Task: estimate the PBEsol ΔSCF on r2SCAN+rVV10 geometries result for a C atom (in C6H15O3Si; bonded to 2 H, O and C; C-O 1.44 Å, C-C 1.51 Å; one of 2 alike) of the adsorbed product of the step O-H* + Si(OEt)4 → O-Si(OEt)3* + EtOH on amorphous InGaZnO$_4$ surface with OH at an areal density of 6.9 nm⁻² (adsorption density 0.86 nm⁻²) (remark: its lab check passed, but had no case like this; one small patch, and a learned potential made the glass; the surface is metastable, as it has a lower form; the product may have lower forms).
Answer: C 1s core ionization energy (relative to the vacuum level of the surface with no adsorbate, calibrated using one experimental peak) 291.44 eV

Task: estimate the rev-vdW-DF2 result for the band of the Si-O stretch of OH bonded to Hf and Si (mixed with the motion of the slab's own bonds; one mode per cell) at the reacting site after the step O-H* + Hf(NEtMe)4 → O-Hf(NEtMe)3* + HNEtMe on α-cristobalite SiO2(101) with 4.9 single silanols per nm² (1.6 nm² cell) (remark: such values missed their lab check in r2SCAN+rVV10; the product may have lower forms).
Answer: harmonic frequency ω 841 cm-1